Simulation summary

MeCpRh(CHD)/N2H4 thermal ALD of Rh on Rh(211), doses: 10 Pa for 2 s then 100 Pa for 10 s, with 5 s purges, chd: 1,3-cyclohexadiene by a mean-field microkinetic model on r²SCAN+rVV10//rev-vdW-DF2 (worse than guessing on published processes) (remark: this model missed its lab check; every site acts as a step edge in the model; the precursor already loosens a ligand as it lands; the model has no sink for the precursor's carbon, so any that stays limits growth; the slab's lower magnetic state isn't used; self-limited growth) → net Rh deposition per ALD cycle at 400 °C 25 atoms/nm²